Formula; System; Functional; Remark; Result
adsorbate-free CoSi₂(111) cut to expose an intact Si-Co-Si sandwich layer; "surface Co atom (bonded to 7 Si, and to O of the adsorbate; 0.5 Å below the adsorbate-free surface's top heavy atom; one of 2 alike) beside intact adsorbed O3, surface coverage 0.91 nm⁻²"; r2SCAN ΔSCF on r2SCAN+rVV10 geometries; "its lab check passed, but had no case like this; at best metastable, as a reacted form is lower"; "EB(Co 2p3/2) − EB(substrate Co 2p3/2) -0.23 eV; Co 2p3/2 core-level shift excluding final-state screening, relative to the same line of the substrate 0.01 eV; screening component of the substrate-referenced cobalt 2p3/2 binding-energy shift -0.24 eV"
bare Co(0001) surface; "surface Co atom (bonded to 9 Co, and to C and Mo of the adsorbate; level with the adsorbate-free surface's top heavy atom) beside intact adsorbed Mo(CO)6, surface coverage 1.19 nm⁻²"; PBEsol ΔSCF on r2SCAN+rVV10 geometries; "its lab check passed, but had no case like this; at best metastable, as a reacted form is lower; about the mean of a spin-split line"; EB(Co 2p3/2) − EB(substrate Co 2p3/2) -0.01 eV
Ir(111) surface with a 1/4 ML (2×2) oxygen overlayer in fcc hollow sites; Co atom (bonded to 7 C, and to 2 Ir of the surface) of intact adsorbed CoCp(CO)2, surface coverage 0.98 nm⁻²; PBEsol ΔSCF on r2SCAN+rVV10 geometries; "not checked against measurements; partly dissociated, with a bond stretched by over 18%; at best metastable, as a reacted form is lower; a bond of the surface opens; less sure for a transition metal in a compound"; core-level Co 2p3/2 binding-energy shift (relative to Co bonded to 7 C in gaseous CoCp(CO)2, after adding the adsorbate-free surface's work function) -1.92 eV